PtGeS in Pca2_1 | HSE06 | calculated smallest direct gap 1.96 eV
InAl2N3 (indium aluminum nitride) in Cmc2_1 | r2SCAN | r2SCAN phonon thermal conductivity κph in the direction of best heat conduction at 300 K 65.37 W/(m·K)
Y5Sb4S in I4/m | r2SCAN | mass density 5.67 g/cc | energy above the lowest-energy combination of other phases 22 meV atom⁻¹ | E_coh per atom 4.92 eV per atom | total density of states (TDOS) at EF 0.21 per eV per atom
(10-17)-oriented Sc8CN3 surface in R-3m | r2SCAN | surface energy γ 2.0 J m-2